Calculated properties

## amorphous HfO2 surface with an OH density of 6.7 nm⁻², reaction [C4H10N]* + Hf(NMe2)4 → NMe2* + [C4H10N]Hf(NMe2)3 (Hf(NMe2)4 = tetrakis(dimethylamido)hafnium) at a full inhibitor layer of butylamine (bound by BuNH2 + OH* → C4H10N* + H2O; 4.2 per nm²), less one molecule per cell,, cell footprint 1.19 nm², gas pressure set to 10 Pa
transition-state theory on optB88-vdW//r²SCAN+rVV10 results
remark: not checked against measurements; from a constrained structure, not a true saddle; one patch of a glass that a learned potential made; the constraint may raise the top; the products lie above the transition state; with estimated vibrations
log10 k_fwd (k_fwd in s⁻¹, adsorbed reactant) at 250 °C: -1.9

## bare (110) face of tungsten, reaction [C6H13S]* + HfCp(NMe2)3 → NMe2* + [C6H13S]Hf(C5H5)(NMe2)2 (HfCp(NMe2)3 = (cyclopentadienyl)tris(dimethylamido)hafnium) at a full inhibitor layer of hexanethiol (bound by HexSH → C6H13S* + ½ H2; 6.1 per nm²), less one molecule per cell,, cell footprint 1.48 nm², gas pressure set to 10 Pa
transition-state theory on optB88-vdW//r²SCAN+rVV10 results
remark: not checked against measurements; from a constrained structure, not a true saddle; the reference layer relaxed to a lower form; with estimated vibrations
log10 k_fwd (k_fwd in s⁻¹, adsorbed reactant) at 250 °C: -65.2

## Si(100)-(2×1) with two H per dimer, one on each dimer atom, reaction Si-H* + SiMe3(NMe2) → Si-NMe2* + SiHMe3 (SiMe3(NMe2) = (dimethylamino)trimethylsilane), cell footprint 1.18 nm², gas pressure set to 10 Pa
transition-state theory on rev-vdW-DF2//r²SCAN+rVV10 results
remark: this method missed its lab check on sticking probabilities; with estimated vibrations
log10 k_fwd (k_fwd in s⁻¹, adsorbed reactant) at 250 °C: -3.0

## amorphous Ta2O5 surface with an OH density of 4.7 nm⁻², reaction [C2H3O2]* + Ru(tmm)(CO)3 → [C2H3O2]Ru(tmm)(CO)2* + CO (Ru(tmm)(CO)3 = tricarbonyl(trimethylenemethane)ruthenium) at a full inhibitor layer of acetic acid (bound by AcOH + OH* → C2H3O2* + H2O; 3.9 per nm²), cell footprint 1.27 nm², gas pressure set to 10 Pa
transition-state theory on rev-vdW-DF2//r²SCAN+rVV10 results
remark: not checked against measurements; from a constrained structure, not a true saddle; one patch of a glass that a learned potential made; the slab has a lower form; with estimated vibrations
log10 k_fwd (k_fwd in s⁻¹, adsorbed reactant) at 250 °C: -4.4

## amorphous TiO2 surface with an OH density of 4.1 nm⁻², reaction HfCl4 → HfCl3* + Cl*, cell footprint 1.46 nm², gas pressure set to 10 Pa
transition-state theory on rev-vdW-DF2//r²SCAN+rVV10 results
remark: this method missed its lab check on sticking probabilities; one patch of a glass that a learned potential made
log10 k_fwd (k_fwd in s⁻¹, adsorbed reactant) at 250 °C: 6.3

## bare (111) face of copper, reaction Hf(NMe2)4 → Hf(NMe2)3* + NMe2* (Hf(NMe2)4 = tetrakis(dimethylamido)hafnium) at a full inhibitor layer of 1,3-dimethylimidazol-2-ylidene (bound by IMe → C5H7N2* + ½ H2; 3.4 per nm²), cell footprint 1.48 nm², gas pressure set to 10 Pa
transition-state theory on optB88-vdW//r²SCAN+rVV10 results
remark: not checked against measurements; from a constrained structure, not a true saddle; the inhibitors move aside, over an unknown barrier; with estimated vibrations
log10 k_fwd (k_fwd in s⁻¹, adsorbed reactant) at 250 °C: -27.3

## bare (0001) face of ruthenium, reaction Ru(dmbd)(CO)3 → Ru(dmbd)(CO)3* (between the inhibitors; Ru(dmbd)(CO)3 = tricarbonyl(2,3-dimethylbutadiene)ruthenium) at a full inhibitor layer of pyridine (bound by pyridine → pyridine*; 2.5 per nm²), cell footprint 1.57 nm², gas pressure set to 10 Pa
transition-state theory on optB88-vdW//r²SCAN+rVV10 results
remark: not checked against measurements; from a constrained structure, not a true saddle; the inhibitors move aside, over an unknown barrier; the top may be a constrained point on the way into the layer; with estimated vibrations
log10 k_fwd (k_fwd in s⁻¹, adsorbed reactant) at 250 °C: -2.0

## dehydrated a-SiO2 (1.4 free OH nm⁻², strained and exposed Si), reaction O-H* + AsH3 → O-AsH2* + H2, cell footprint 1.45 nm², gas pressure set to 10 Pa
transition-state theory on rev-vdW-DF2//r²SCAN+rVV10 results
remark: this method missed its lab check on sticking probabilities; one patch of a glass that a learned potential made; the slab has a lower form; with estimated vibrations
log10 k_fwd (k_fwd in s⁻¹, adsorbed reactant) at 250 °C: -9.4

## amorphous WO3 with 4.1 × 10¹⁴ OH/cm² (model of W native oxide), reaction HfCpCl3 → Hf(C5H5)Cl2* + Cl* (HfCpCl3 = trichloro(cyclopentadienyl)hafnium), cell footprint 1.46 nm², gas pressure set to 10 Pa
transition-state theory on rev-vdW-DF2//r²SCAN+rVV10 results
remark: this method missed its lab check on sticking probabilities; one patch of a glass that a learned potential made; with estimated vibrations
log10 k_fwd (k_fwd in s⁻¹, adsorbed reactant) at 250 °C: 1.5

## bare (110) face of molybdenum, reaction Mo(PhEt)2 → Mo(PhEt)* + PhEt* (Mo(PhEt)2 = bis(ethylbenzene)molybdenum), cell footprint 1.12 nm², gas pressure set to 10 Pa
transition-state theory on optB88-vdW//r²SCAN+rVV10 results
remark: r2SCAN+rVV10 missed its lab check on sticking probabilities; a higher saddle may lie on the way; crowded by its periodic images; the adsorbed molecule has a nearly broken bond; the saddle may be that of another motion; with estimated vibrations
log10 k_fwd (k_fwd in s⁻¹, adsorbed reactant) at 250 °C: 10.9

## monoclinic ZrO2(-111), hydroxylated (4.5 bridging OH per nm²), reaction MoCl5 → MoCl4* + Cl* at a full inhibitor layer of butylphosphonic acid (bound by BuPO3H2 + OH* → PC4H10O3* + H2O; 4.5 per nm²), less one molecule per cell,, cell footprint 1.33 nm², gas pressure set to 10 Pa
transition-state theory on rev-vdW-DF2//r²SCAN+rVV10 results
remark: not checked against measurements; an unconfirmed saddle; the reference layer relaxed to a lower form; with estimated vibrations
log10 k_fwd (k_fwd in s⁻¹, adsorbed reactant) at 400 °C: -1.0

## amorphous Al2O3 surface with an OH density of 7.2 nm⁻², reaction O-[C4H12NSi]* + HfCl4 → O-HfCl3* + [C4H12NSi]Cl at a full inhibitor layer of bis(dimethylamino)dimethylsilane (bound by SiMe2(NMe2)2 + H* → SiC4H12N* + C2H7N; 1.8 per nm²), less one molecule per cell,, cell footprint 1.11 nm², gas pressure set to 10 Pa
transition-state theory on rev-vdW-DF2//r²SCAN+rVV10 results
remark: not checked against measurements; an unconfirmed saddle; one patch of a glass that a learned potential made; the slab has a lower form; with estimated vibrations
log10 k_fwd (k_fwd in s⁻¹, adsorbed reactant) at 250 °C: -10.6